DFT results

We ran WC on tetragonal Ca4AsSe2Cl [I4/mmm] (remark: doubtful) and found that its directionally averaged hole effective mass (harmonic mean) is 0.566 m_e.
We ran SG4 on rhombohedral NaScTiPbO6 [R3] (remark: doubtful) and found that its directionally averaged hole effective mass (harmonic mean) is 1.781 m_e.
We ran PBEsol on tetragonal Cs2SrZnBi2 [P-4m2] (remark: doubtful: the gap is so narrow that the bands may be inverted) and found that its directionally averaged hole effective mass (harmonic mean) is 0.559 m_e.
When triclinic In2AlGaB2P6 [P1] is calculated with PBEsol, the directionally averaged hole effective mass (harmonic mean) is 0.252 m_e, the Hill shear modulus is 55.66 GPa, the Hill-averaged Young's modulus is 139.5 GPa, the frequency of the highest optical mode at Γ in the computed cell is 696.7 cm^-1, the excess enthalpy over a mechanical mixture of Cm InGaBP3 and Cm InAlBP3 is 0.116 meV atom⁻¹ and the ν_H is 0.254.
We ran r²SCAN+SOC on KTlH2F4 [I422] and found that its directionally averaged hole effective mass (harmonic mean) is 0.983 m_e.
When GaAl2N2As [P21] is calculated with N12 (remark: doubtful), the directionally averaged hole effective mass (harmonic mean) is 0.914 m_e.
We ran PBEsol on Ga4AlP4Sb [Imm2] and found that its directionally averaged hole effective mass (harmonic mean) is 0.304 m_e, its Hill shear modulus is 45.89 GPa, its Hill-averaged Young's modulus is 114.6 GPa, its ν_H is 0.249 and its hardness (Vickers, empirical estimate) is 6.929 GPa.
When monoclinic Cu2CdTiS2Se2 [C2] is calculated with PBEsol (remark: doubtful), the directionally averaged hole effective mass (harmonic mean) is 0.759 m_e.
When trigonal Ge2Y2S5 [P-3m1] is calculated with LDA (VWN), the directionally averaged hole effective mass (harmonic mean) is 0.960 m_e.
When rhombohedral CdAl4As4S [R3m] is calculated with AM05, the directionally averaged hole effective mass (harmonic mean) is 0.282 m_e.
We ran HSE06+D3(BJ) on triclinic Al4S4BrClI2 [P1] (remark: doubtful) and found that its directionally averaged hole effective mass (harmonic mean) is 0.673 m_e.
When rhombohedral BeCd3Te3Se [R3m] is calculated with r2SCAN, the directionally averaged hole effective mass (harmonic mean) is 0.373 m_e, the frequency of the highest optical mode at Γ in the computed cell is 400.2 cm^-1 and the excess enthalpy over a mechanical mixture of P-43m BeCd3Se4 and P-43m BeCd3Te4 is 13.03 meV atom⁻¹.
We ran r2SCAN on Li6OTe2 [Fm-3m] and found that its directionally averaged hole effective mass (harmonic mean) is 0.403 m_e.
When tetragonal Cs4RbAgO2Te [P4/mmm] is calculated with r2SCAN (remark: doubtful), the directionally averaged hole effective mass (harmonic mean) is 1.714 m_e.
When tetragonal Mg2CdZnO4 [P-4m2] is calculated with r2SCAN, the directionally averaged hole effective mass (harmonic mean) is 0.861 m_e.
When cubic IrPTe [P213] is calculated with TASK, the directionally averaged hole effective mass (harmonic mean) is 0.333 m_e.